First-principles data

r2SCAN ΔSCF on r2SCAN+rVV10 geometries run on dried amorphous SiO2, with strained, exposed Si and 1.4 free OH per nm², C atom (in CH3O; bonded to 3 H and O) of reacted SiPh(OMe)3 (split into C8H11O2Si (on O) and CH3O (on Si)), coverage 0.69 per nm² (remark: not checked against measurements; one small patch, and a learned potential made the glass; the surface is metastable, as it has a lower form; other products may be lower) finished: core-level C 1s binding-energy shift (relative to C bonded to 3 H and O in gaseous SiPh(OMe)3) = -0.54 eV, initial-state part of the C 1s shift (relative to C bonded to 3 H and O in gaseous SiPh(OMe)3) = 0.11 eV, final-state (screening) part of the C 1s shift (relative to C bonded to 3 H and O in gaseous SiPh(OMe)3) = -0.65 eV